Computed values

Calculations on an O atom (neighbours Zn at 1.97 Å (which has 4 O), In at 2.09 Å (5 O), In at 2.09 Å (3 O); 3.5 Å from the defect) at an O vacancy with one H 4.2 Å away (charge 0; as H on metal; the missing O was bonded to 1 In and 2 Ga; the metals nearest to the vacant site are In at 1.9 Å, Zn at 2.0 Å, In at 2.4 Å, In at 2.5 Å and Ga at 3.4 Å) in amorphous In-Ga-Zn-O (In:Ga:Zn = 4:1:1) with HSE06 on r²SCAN geometries (remark: a learned potential made the glass; the structure isn't a minimum in HSE06; this form is never the stable one in HSE06) yield a net s spin on the atom (in its PAW sphere) of 0.005 electrons and a net p spin on the atom (in its PAW sphere) of 0.061 electrons.

Calculations on the reaction Si₃H₈* → SiH₃SiH₂SiH₂* + H* on Ni-terminated δ-Ni₂Si(100) (axes b < a < c) precovered with 2.9 PF₃ per nm² (lateral cell area: 1.05 nm²) with harmonic transition-state theory on optB88-vdW//rev-vdW-DF2 (remark: the same calculation in rev-vdW-DF2 missed its lab check on clean surfaces' barriers; the layer rearranges into a higher form than its reference, and a lower one may exist) yield a log10 of the reaction probability per collision from the gas (300 °C, if the layer doesn't block it) of 0.0.

Calculations on the reaction Si-O + HCl → Si-Cl + H-O of one molecule with one Si-O bond in SiO₂ glass of ordinary density modelled by the bond-switching method (one site chosen for a low-lying TS, d(Si–O) = 1.62 Å, ∠Si–O–Si = 122°, 4 O on the attacked Si, 2 Si on the leaving O) with r²SCAN+rVV10 (remark: not checked against measurements; the glass is a bond-switching model) yield an energy of the molecule beside the bond before it reacts (relative to the free gas and the empty glass) of -0.13 eV.

With DD-PBE0 on HSE06 geometries, we obtain for Y on Al's site next to a vacancy of Al in wurtzite AlN (space group P63mc) (charge -2, spin 1/2, about Cs symmetry, nucleus: Al with 4 N at 1.86 to 1.92 Å, 1.86 Å from the atom with the most spin, mean of 2 alike) (remark: the isotropic part lacks core polarization) an isotropic ²⁷Al hyperfine coupling a of -28.1 MHz and an axial ²⁷Al hyperfine coupling b (A∥ = a + 2b) of 0.86 MHz.

Calculations on ruthenium monosilicide (RuSi) (space group Pm3̄m) (uniaxial strain ⊥ (100), zero transverse strain) with r²SCAN (remark: run without spin, though a magnetic state lies lower at the highest stress; past the first instability in r2SCAN) yield a distance between the Ru-Ru neighbours that the load stretches most (at 48% tensile strain) of 4.311 Å and a distance between the Ru-Ru neighbours that the load stretches most (at 51% tensile strain) of 4.399 Å.

Calculations on gaseous IrCp(thf) (name: (cyclopentadienyl)(tetrahydrofuran)iridium) with binary-encounter-Bethe (BEB) theory on G0W0 levels//ωB97X-D3(BJ) (remark: not checked against measurements; a ground state's spin is unsure) yield a peak total electron-impact ionization cross section of 36.4 Å² and an electron energy at the peak of the ionization cross section of 68 eV.

Calculations on the reaction Ge-S + HCl → Ge-Cl + H-S of one molecule with one Ge-S bond in amorphous GeS₂ network (attack on Ge bonded to 3 S, cleaving one 2.14 Å bond to S that bridges 2 Ge at 104°, site chosen for low product energy) with r²SCAN on r²SCAN+rVV10 geometries (remark: the same calculation in r2SCAN+rVV10 missed its lab check on reaction energies; a learned potential made the glass; the molecule splits at another bond first; the attacked bond doesn't fully break) yield a reaction energy (from the free gas and the empty glass, negative if favourable) of -0.62 eV.

With DD-r²SCAN, we obtain for a complex of aluminum at the silicon position and boron at the silicon position (Al_Si–B_Si) in sinoite (disilicon dinitride oxide) (ground-state configuration in each charge state) (remark: the supercell may bias an open shell's anisotropy; not checked against measurements) a lowest principal value of the elastic dipole (positive if it expands the crystal) (charge -1, Fermi level at the valence band top) of -2.6 eV, a middle principal value of the elastic dipole (positive if it expands the crystal) (charge -1, Fermi level at the valence band top) of 1.0 eV and a highest principal value of the elastic dipole (positive if it expands the crystal) (charge -1, Fermi level at the valence band top) of 1.8 eV.

With binary-encounter-Bethe (BEB) theory on G0W0 levels//ωB97X-D3(BJ), we obtain for gaseous GaMe2(OCH2CF3) (name: dimethyl(2,2,2-trifluoroethoxo)gallium) (remark: not checked against measurements) a total electron-impact ionization cross section at 12 eV of 0.328 Å², a total electron-impact ionization cross section at 15 eV of 1.36 Å², a total electron-impact ionization cross section at 20 eV of 4.67 Å², a total electron-impact ionization cross section at 30 eV of 10.3 Å², a total electron-impact ionization cross section at 50 eV of 15.9 Å² and a total electron-impact ionization cross section at 70 eV of 17.8 Å².

With RPBE//rev-vdW-DF2, we obtain for the reaction WCl5(g) + 5/4 Si2H6(g) → W(s) + 5/2 SiCl2(g) + 15/4 H2(g) (remark: this method missed its lab check, putting depositions too far uphill) an electronic reaction energy of 0.18 eV, a reaction free energy with each gas at 1 bar (200 °C) of -2.47 eV, a reaction free energy with each gas at 1 bar (300 °C) of -2.96 eV and a reaction free energy with each gas at 1 bar (400 °C) of -3.46 eV.

Calculations on the Ru_Mo–Cl_Mo defect pair in molybdenum (Mo) (space group Im3̄m) (supercell of 108 sites, pair 3.04 Å apart on sites 2.73 Å apart, no host atom adjacent to both) with PBEsol on rescaled r²SCAN geometries (remark: the same calculation in r2SCAN missed its lab check on indium's pairs in Cu and Ag) yield a binding energy (positive if they attract) of 0.315 eV.

With r²SCAN, we obtain for a Zn atom (bonded to 4 O; 3.56 Å from the defect) at an O vacancy holding two H (charge +2; as one H on metal and a hydroxyl; the missing O was bonded to 1 Ga and 3 Zn; nearest metals Zn at 1.7 Å, Zn at 2.0 Å, Zn at 2.9 Å, Ga at 3.0 Å and Zn at 3.1 Å) in amorphous Ga-Zn oxide (Ga:Zn = 1:2) (remark: such values missed their lab check; a learned potential made the glass; includes a lasting rearrangement of the glass; the sign means little, as η is near 1) a quadrupole coupling C_Q of ⁶⁷Zn of 18.2 MHz and a field-gradient asymmetry η of 0.90.